Task: estimate the rev-vdW-DF2 result for the reaction RhCp(CO)2* → Rh(CO)2* + (Cp)* on Rh(211) precovered with 7.9 O per nm² (cell cross-section 1.78 nm^2) (remark: the layer rearranges into a higher form than its reference, and a lower one may exist).
Answer: Rh-C distance in the transition state (breaking bond) 2.92 Å, magnitude of the transition state's imaginary frequency (rigid slab) 41 cm-1, net Bader charge on the adsorbate in the transition state 0.05 e and zero-point correction to the forward barrier 0.04 eV